Calculated properties

formula  symmetry  system  functional  remark  result
baddeleyite-type HfO2  -  F–Ti complex (F_O–Ti_Hf), charge +1, on the O site with 3 Hf at 2.04 to 2.14 Å, atom: Hf with 6 O at 2.03 to 2.21 Å and 1 F at 2.18 Å, 2.2 Å from the defect  PBEsol ΔSCF on r2SCAN geometries  such values missed their lab check, which had only other elements; the frozen core may make Hf's shifts 10 to 20% too large  core-level Hf 4f binding-energy shift (relative to the perfect crystal) 0.49 eV
bilayer MoSSe along the AbA BcB → AbA CaC sliding path (bottom layer Se-Mo-S, top layer S-Mo-Se, read upward)  -  anion sites in capitals, lowest plane first, at a biaxial strain of -4%  rev-vdW-DF2  not checked against measurements; sensitive to the choice of valence shells  interlayer binding energy 23.20 meV/Å²; sliding barrier 15.15 meV per unit cell; sliding barrier per area 1.822 meV/Å²; peak interlayer shear stress 516 MPa
aqueous cleavage of the Si-O bond of Si(OH)2F-OH by HF2⁻ with NH4⁺  -  3 more waters included explicitly, 1 mol dm⁻³ etchant with its components already associated, proceeds associatively  ωB97M-V/SMD//B3LYP-D4  this method missed its lab check; the change with temperature is unreliable  Gibbs energy barrier at 80 °C (largest rise from the reactants or any minimum reached first) 39.9 kJ/mol; log10 of the Eyring rate per bond in s⁻¹ (80 °C, 1 mol/L of preassociated etchant) 7.0
a Ga vacancy near the interface of Al2O3 on Ga-terminated GaAs(001)  -  3.2 Å into the GaAs from interface 1, the upper cation-terminated (001) face of GaAs against Al2O3, at a site bonded to 4 As  TASK  one site in one model; a metastable level in HSE06; not converged with the cell's size; the same calculation in HSE06 missed its lab check  transition level above valence band of GaAs (-2/-3) 0.72 eV
TaBr5 adsorbed on the CH3CH(CH2)CH3-precovered Al-terminated Al3Ta(110) surface (3.6 CH3CH(CH2)CH3/nm²)  -  1.4 nm² surface supercell  rev-vdW-DF2  this method missed its lab check on clean surfaces; it binds differently on the clean surface  change in adsorption energy from the clean surface (positive if weaker) 1.91 eV
alpha-Al2O3  R-3c  Si on Al's site, net spin 1 μB at charge 0 and 0 μB at charge -1, in a metastable form at charge 0  HSE06  it has rearranged away from the named sites; one charge is never the lowest (negative U)  transition level above valence band (0/-1) 5.70 eV; transition level below conduction band (0/-1) 2.41 eV
Ti  No. 194  self-supporting film (orientation (10-10), thickness 0.51 nm), 4 atomic layers, Ti termination top and bottom, bulk-truncated d12 = 0.85 Å  RPBE on rescaled r2SCAN geometries  a lower magnetic state may have been missed; functionals differ widely on its moments  largest atomic magnetic moment 0.55 μB; lowest atomic magnetic moment (negative if opposed to the largest) 0.05 μB; net sum of the atomic magnetic moments (per 4-atom cell) 1.20 μB
2H-MoS2  No. 194  substitutional As impurity at the Mo site  HSE06  this method missed its lab check  lowest stable charge -1 e
non-crystalline In–Ga–Zn oxide with [In]:[Ga]:[Zn] = 1:1:2  -  O atom (neighbours Zn at 1.96 Å (which has 3 O), Zn at 2.02 Å (4 O), In at 2.19 Å (6 O), Ga at 2.23 Å (6 O), In at 2.37 Å (4 O); 3.15 Å from the defect) at an O vacancy with one H 3.1 Å away (charge 0; as H on metal; the missing O was bonded to 2 Ga and 1 Zn; the metals nearest to the vacant site are In at 1.9 Å, Zn at 2.2 Å, Ga at 2.7 Å, In at 3.0 Å and Ga at 3.1 Å)  LAK on r2SCAN geometries  a learned potential made the glass; it may ionize in a larger cell; this form is never the stable one in HSE06  net s spin on the atom (in its PAW sphere) 0.011 electrons; net p spin on the atom (in its PAW sphere) 0.089 electrons
InP  F-43m  As on In's site at the In core of the 30° Shockley partial, Burgers vector 1/6⟨112⟩, line along ⟨110⟩, glide plane (111), core structure: glide set, with its core atoms paired along the line, one defect per 16.7 Å of line  HSE06 on r2SCAN geometries  not checked against measurements; includes the potential of a charged line, which depends on the cell  transition level above the bulk valence band (+2/+1, at the core) 1.13 eV; transition level above the bulk valence band (+1/0, at the core) 1.25 eV
polar orthorhombic (Pca21) HfO2 with La on 6.25% of the cation sites and compensating vacancies on 1.56% of the O sites  -  (111) film at 0% biaxial strain, one quasi-random Hf30La2O63 cell, uniform polarization reversal with oxygen crossing the cation planes, through Pbcm  r2SCAN+rVV10  not checked against measurements  switching barrier 153.5 meV per formula unit; energy of the reversed state relative to the start, with the dopants left in place 5.9 meV per formula unit; spontaneous polarization (half the charge switched along c) 66.4 μC/cm²; spontaneous polarization (normal to the film) 38.6 μC/cm²
single oxygen vacancy near the interface between (100)-oriented orthorhombic Hf0.5Zr0.5O2 and the amorphous Al2O3 beneath it  -  at a depth of 4.2 Å in amorphous Al2O3 from interface 1, 3-fold coordinated by Al  HISS  one site in one model; a metastable level in HSE06; not converged with the cell's size; a lower structure may be missing; the same calculation in HSE06 missed its lab check  transition level above valence band of orthorhombic Hf0.5Zr0.5O2 (+2/+1) 4.43 eV